RbVSe2 (Fddd) by PBEsol => length of lattice vector a 5.695 Å, lattice constant b 13.46 Å, c lattice constant 24.38 Å
Mg2Si (P4/nmm) by r²SCAN => length of lattice vector a 4.157 Å, c lattice constant 6.876 Å
calcium yttrium zirconium oxide CaY₂ZrO₆ (R3), Y-site Cd (Cd_Y) (site 2 of 2), substituted fraction x = 1/8 by r²SCAN => length of lattice vector a 5.703 Å, c lattice constant 14.97 Å, mean distance between the dopant and its 6 nearest neighbours 2.325 Å, relative change in volume per atom -0.036 %
ordered In₀.₅Ga₀.₅Se (Pmm2), Ga-site Cd (Cd_Ga) (site 2 of 2), substituted fraction x = 1/8 by r²SCAN+D3(BJ) => length of lattice vector a 3.925 Å, lattice constant b 16.23 Å, c lattice constant 6.827 Å, mean distance between the dopant and its 4 nearest neighbours 2.629 Å, relative change in volume per atom -0.096 %
rhodium gallium antimonide RhGaSb (F4̄3m) by r²SCAN => length of lattice vector a 6.125 Å, crystal density 8.509 g/cm3, ⟨dNN⟩ 2.652 Å, closest atom–atom distance 2.652 Å
cubic chromium mononitride, Cr-site Ta (Ta_Cr), substituted fraction x = 1/16 by PBEsol (remark: not the ground state) => length of lattice vector a 4.093 Å, mean distance between the dopant and its 6 nearest neighbours 2.099 Å, relative change in volume per atom 2.671 %
silver manganese selenide AgMnSe₂ (R3m), Mn-site Ga (Ga_Mn), substituted fraction x = 1/7 by PBEsol (remark: not the ground state) => length of lattice vector a 3.671 Å, c lattice constant 20.84 Å, mean distance between the dopant and its 6 nearest neighbours 2.598 Å, relative change in volume per atom -0.887 %
Sr9In3O2 (P-3m1), Ca substituting for Sr (12-fold site), 1 in 18 by r²SCAN => length of lattice vector a 7.501 Å, c lattice constant 9.144 Å, mean distance between the dopant and its 2 nearest neighbours 2.395 Å, relative change in volume per atom -0.941 %